Computed values

When the (110) surface of ScRhTe (F-43m) is calculated with DFT-r2SCAN (remark: on (110), next to Rh and Sc), the r2SCAN final-state (FS) energy of H2 split into neighbouring adsorbates is -0.96 eV.
When the (105) surface of ThCoGe2 (Immm) is calculated with DFT-r2SCAN (remark: on (105), next to Co and Th), the r2SCAN final-state (FS) energy of H2 split into neighbouring adsorbates is -0.60 eV.
When the (01-15) surface of MnRh2Ga2Al2 (R-3m, #166) is calculated with DFT-r2SCAN (remark: on (01−15), next to Mn and Rh), the r2SCAN final-state (FS) energy of H2 split into neighbouring adsorbates is -0.61 eV.
When the (101) surface of Mg3Ni2 (P42/mnm, #136) is calculated with DFT-r2SCAN (remark: on (101), next to Ni), the r2SCAN final-state (FS) energy of H2 split into neighbouring adsorbates is -1.45 eV.
When the (111) surface of Ti4PdZnGa10 (Immm, #71) is calculated with DFT-r2SCAN (remark: on (111), next to Ga, Ti and Zn), the r2SCAN final-state (FS) energy of H2 split into neighbouring adsorbates is -0.61 eV.
We ran DFT-r2SCAN on the (021) surface of HfGeSi (Cmcm, #63) (remark: on (021), next to Ge, Hf and Si) and found that its r2SCAN final-state (FS) energy of H2 split into neighbouring adsorbates is 0.25 eV.
We ran DFT-r2SCAN on the (111) surface of RbWO3 (Fd-3m, #227) (remark: on the first side of (111), next to W) and found that its r2SCAN final-state (FS) energy of H2 split into neighbouring adsorbates is -1.11 eV.
When the (010) surface of cation-ordered wurtzite Zn3WN4 is calculated with DFT-r2SCAN (remark: on (010), next to N and Zn), the r2SCAN final-state (FS) energy of H2 split into neighbouring adsorbates is -0.56 eV.
When the (11-20) surface of MgRh2Ge2 (P-3m1) is calculated with DFT-r2SCAN (remark: on (11−20), next to Mg and Rh), the r2SCAN final-state (FS) energy of H2 split into neighbouring adsorbates is -0.63 eV.
When the (010) surface of Ag2HgGeTe3S (Cm) is calculated with DFT-r2SCAN (remark: on (010), next to Ag, Hg and Te), the r2SCAN final-state (FS) energy of H2 split into neighbouring adsorbates is 0.63 eV.
We ran DFT-r2SCAN on the (110) surface of LiRuZnSb (F-43m) (remark: on (110), next to Ru) and found that its r2SCAN final-state (FS) energy of H2 split into neighbouring adsorbates is -0.71 eV.
We ran DFT-r2SCAN on the (11-20) surface of RhPdCu3Be5 (R3m, #160) (remark: on (11−20), next to Be, Cu and Rh) and found that its r2SCAN final-state (FS) energy of H2 split into neighbouring adsorbates is -1.29 eV.